Calculated properties

SrIrGa (space group P-6m2) by r²SCAN -> interband ε2 (3 eV) 10, interband ε2 (5 eV) 3.3
rhombohedral RhPt (space group No. 166) by r²SCAN -> colour CIELAB (L*) 92, colour CIELAB (a*) -1, colour CIELAB (b*) 3, colour CIELAB (C*) 4